Simulation summary

r2SCAN+rVV10 run on Np3LiCs2S8 [P1] finished: electron effective mass me* at 7° from a = 1.2 mₑ, electron effective mass m* along a direction tilted 12° from the reciprocal axis b* = 7.4 mₑ
r2SCAN run on VBaRbSe4 [P2_1/m] finished: r2SCAN gap without SOC = 1.29 eV
r2SCAN+rVV10 run on C8H10O4 [P-1] finished: enthalpy of formation = -0.45 eV atom⁻¹
r2SCAN run on Ru3ZrB2 [P6/mmm] finished: occupation n_4d per Zr atom = 2.8, mean energy of the filled zirconium 4d states measured from the Fermi level = -2.17 eV, occupation n_4d per Ru atom = 7.2, mean energy of the filled ruthenium 4d states measured from the Fermi level = -2.89 eV, occupation n_2p per B atom = 2.4, mean energy of the filled boron 2p states measured from the Fermi level = -4.15 eV
r2SCAN+rVV10 run on Ba4Bi2N [I4/mmm] finished: average Bader volume of Ba = 29.9 Å3, average Bader volume of Bi = 61.3 Å3, average Bader volume of N = 19.2 Å3
r2SCAN run on NiPt3Cu12 [P4/mmm] finished: real relative permittivity (n² − k²) at 633 nm = -11, imaginary part of the relative permittivity at 633 nm = 18
r2SCAN run on TaLaON2 [P1] finished: electron mass 9° off the [01−1] direction = 0.45 mₑ, electron mass 6° off the [011] direction = 0.50 mₑ, electron effective mass me* at 11° from a = 0.84 mₑ
r2SCAN run on CuPdY [P-6m2] finished: mean net atomic charge of Y from Bader analysis = 1.76 e, mean net atomic charge of Pd from Bader analysis = -1.23 e, mean net atomic charge of Cu from Bader analysis = -0.53 e